First-principles data

## LaBiPbSnO6 (R3, no. 146)
hybrid DFT (HSE06) results
electron band mass: 0.81 m₀

## MgBeZn2Te4 (Pm, no. 6)
DFT (PBEsol) results
electron band mass: 0.16 m₀